First-principles data

| Crystal | System | Functional | Remark | Result |
|---|---|---|---|---|
| Si$_{2}$H$_{6}$* → SiH$_{3}$SiH$_{2}$* + H* on Ir(111) with 2.5 Me-amd per nm² | 1.61 nm² cell, Me-amd: N,N'-dimethylacetamidinate | harmonic transition-state theory on r²SCAN+rVV10//rev-vdW-DF2 | the same calculation in rev-vdW-DF2 missed its lab check on clean surfaces' barriers; the saddle is mainly another motion than the bond's breaking; further bonds break past the saddle | log10 of the unblocked reaction probability per gas-surface encounter at 300 °C (no blocking by the layer) -1.4 |
| the reaction N2O* → N2* + O* on Mo(110) precovered with 2.3 acac per nm² | 1.75 nm² cell, acac: acetylacetonate | harmonic transition-state theory on r²SCAN+rVV10//rev-vdW-DF2 | the same calculation in rev-vdW-DF2 missed its lab check on clean surfaces' barriers; the layer has a lower arrangement that the search missed; the layer rearranges into a higher form than its reference, and a lower one may exist | log10 of the unblocked reaction probability per gas-surface encounter at 300 °C (no blocking by the layer) 0.0 |
| conversion of adsorbed Ru(acac)2(CO)$_{2}$ into adsorbed Ru(CH$_{3}$C(O)CHC(CH$_{2}$)O)(acac)(CO)$_{2}$ plus adsorbed H on Ru(0001) covered beforehand with 15.7 Zn per nm² | 1.59 nm² cell, acac: acetylacetonate | harmonic transition-state theory on RPBE//rev-vdW-DF2 | may be too fast, as any rise to the separated fragments isn't counted | log10 of the reaction probability per incident gas molecule at 300 °C -33.2 |
| N$_{2}$H$_{4}$(ads) → 2 NH$_{2}$(ads) on Rh(111) with 11.9 preadsorbed F atoms per nm² | surface cell area 1.01 nm² | harmonic transition-state theory on RPBE//rev-vdW-DF2 | any barrier to entering the layer is left out | log10 of the unblocked reaction probability per gas-surface encounter at 300 °C (no blocking by the layer) -8.3 |
| reaction Ru(acac)2(CO)2* → Ru(acac)(CO)2* + acac* on Al-terminated RuAl(100) precovered with 4.3 C2H5 per nm² | 1.61 nm² cell, acac: acetylacetonate | harmonic transition-state theory on rev-vdW-DF2 | this method missed its lab check on clean surfaces' barriers; any barrier to entering the layer is left out; only an estimate, as no saddle converged; may be too fast, as any rise to the separated fragments isn't counted | log10 of the unblocked reaction probability per gas-surface encounter at 300 °C (no blocking by the layer) 0.0 |
| SiHCl$_{3}$(ads) → SiHCl$_{2}$(ads) + Cl(ads) on tetragonal MoSi$_{2}$(112) (Si termination, Si precoverage 16.9 nm⁻²) | surface cell area 1.24 nm² | harmonic transition-state theory on optB88-vdW//rev-vdW-DF2 | the same calculation in rev-vdW-DF2 missed its lab check on clean surfaces' barriers; the layer has a lower arrangement that the search missed; the surface itself rearranges; counts from the reactant's rearranged layer; the top may be too high, as its layer is in a higher form than the reactant's | log10 of the reaction probability per incident gas molecule at 300 °C -4.8 |
| reaction SiH3N(CH3)2* → N(CH3)2* + SiH3* on Si-terminated TaSi2(10-12) precovered with 3.9 N(CH3)2 per nm² | surface cell area 1.53 nm² | harmonic transition-state theory on r²SCAN+rVV10//rev-vdW-DF2 | the same calculation in rev-vdW-DF2 missed its lab check on clean surfaces' barriers; the barrier may be far too high, as the path may not begin at the reactant's lowest pose; the layer rearranges into a higher form than its reference, and a lower one may exist; a lower path, on which other bonds change too, may exist; may be too fast, as any rise to the separated fragments isn't counted | log10 of the unblocked reaction probability per gas-surface encounter at 300 °C (no blocking by the layer) -12.7 |
| the reaction Si3H8* → SiH3SiH2* + SiH3* on Ni/Si-terminated NiSi(111) precovered with 8.6 CO per nm² | 1.16 nm² cell | harmonic transition-state theory on optB88-vdW//rev-vdW-DF2 | the same calculation in rev-vdW-DF2 missed its lab check on clean surfaces' barriers; the barrier may be too high, as the path starts above the reactants' lowest state; the surface itself rearranges; the layer rearranges into a higher form than its reference, and a lower one may exist | log10 of the unblocked reaction probability per gas-surface encounter at 300 °C (no blocking by the layer) -30.3 |